Ba9Bi3N2 [P-3m1]
functional: r2SCAN+rVV10
product of resistivity and electron mean free path along the least favourable axis: 40.5 ×10⁻¹⁶ Ω m²
spin polarization P of the electric current: -2 %

La6Al3S14 [P3]
functional: r2SCAN meta-GGA
product of resistivity and electron mean free path along the least favourable axis: 94.0 ×10⁻¹⁶ Ω m²

YFeAl2 [Cmcm]
functional: r2SCAN meta-GGA
product of resistivity and electron mean free path along the least favourable axis: 22.1 ×10⁻¹⁶ Ω m²
spin polarization P of the electric current: 28 %

CaRh3Si2 [Imma]
functional: r2SCAN meta-GGA
product of resistivity and electron mean free path along the least favourable axis: 50.2 ×10⁻¹⁶ Ω m²

SrIrCuSi2 [I-4m2]
functional: r2SCAN meta-GGA
product of resistivity and electron mean free path along the least favourable axis: 15.0 ×10⁻¹⁶ Ω m²

Y2CuAg3 [P4mm]
functional: r2SCAN meta-GGA
product of resistivity and electron mean free path along the least favourable axis: 26.0 ×10⁻¹⁶ Ω m²

Y3Ru2 [P6_3/m]
functional: r2SCAN meta-GGA
product of resistivity and electron mean free path along the least favourable axis: 57.5 ×10⁻¹⁶ Ω m²

Mn3Ge [Pmmn]
functional: r2SCAN meta-GGA
product of resistivity and electron mean free path along the least favourable axis: 23.6 ×10⁻¹⁶ Ω m²
spin polarization P of the electric current: -26 %

CoPt2Zn [Cmmm]
functional: r2SCAN meta-GGA
product of resistivity and electron mean free path along the least favourable axis: 22.7 ×10⁻¹⁶ Ω m²

ScAlGe2 [I4/mmm]
functional: r2SCAN meta-GGA
product of resistivity and electron mean free path along the least favourable axis: 21.0 ×10⁻¹⁶ Ω m²

Sr2Pd3Sb [R-3m]
functional: r2SCAN meta-GGA
product of resistivity and electron mean free path along the least favourable axis: 24.3 ×10⁻¹⁶ Ω m²

Ge13Si18P [Pm]
functional: r2SCAN meta-GGA
product of resistivity and electron mean free path along the least favourable axis: 510 ×10⁻¹⁶ Ω m²

PaCuP2 [I4/mmm]
functional: r2SCAN meta-GGA
product of resistivity and electron mean free path along the least favourable axis: 68.0 ×10⁻¹⁶ Ω m²

CaHfTiIr2 [I-4m2]
functional: r2SCAN meta-GGA
product of resistivity and electron mean free path along the least favourable axis: 19.5 ×10⁻¹⁶ Ω m²

Y4RhIr2 [R-3m]
functional: r2SCAN meta-GGA
product of resistivity and electron mean free path along the least favourable axis: 19.5 ×10⁻¹⁶ Ω m²

ZrTi2Ga [P4/mmm]
functional: r2SCAN meta-GGA
product of resistivity and electron mean free path along the least favourable axis: 33.5 ×10⁻¹⁶ Ω m²

BaCu2Sb2 [I4/mmm]
functional: r2SCAN meta-GGA
product of resistivity and electron mean free path along the least favourable axis: 106 ×10⁻¹⁶ Ω m²

Sr2Cu4AlGe3 [P-4m2]
functional: r2SCAN meta-GGA
product of resistivity and electron mean free path along the least favourable axis: 17.9 ×10⁻¹⁶ Ω m²

Ta5Ge3 [I4/mcm]
functional: r2SCAN meta-GGA
product of resistivity and electron mean free path along the least favourable axis: 29.9 ×10⁻¹⁶ Ω m²

CaYSc [C2/m]
functional: r2SCAN meta-GGA
product of resistivity and electron mean free path along the least favourable axis: 91.9 ×10⁻¹⁶ Ω m²

Zr3Te2 [I4/mmm]
functional: r2SCAN+rVV10
product of resistivity and electron mean free path along the least favourable axis: 172 ×10⁻¹⁶ Ω m²

BaCo8P4 [I4/m]
functional: r2SCAN meta-GGA
product of resistivity and electron mean free path along the least favourable axis: 40.2 ×10⁻¹⁶ Ω m²

V5Ga4 [I4/mmm]
functional: r2SCAN meta-GGA
product of resistivity and electron mean free path along the least favourable axis: 31.4 ×10⁻¹⁶ Ω m²

Ir2Zn5Ga [Immm]
functional: r2SCAN meta-GGA
product of resistivity and electron mean free path along the least favourable axis: 32.1 ×10⁻¹⁶ Ω m²